Calculated properties

| Crystal | Symmetry | Case | Functional | Theoretical electronic band gap [eV] |
|---|---|---|---|---|
| MgCdZn2S4 | P3m1 | -1.5% uniaxial strain along [11-20] | DFT-PBE | 1.55 |
| GeSiC2 | P63mc | - | PBEsol0 | 3.97 |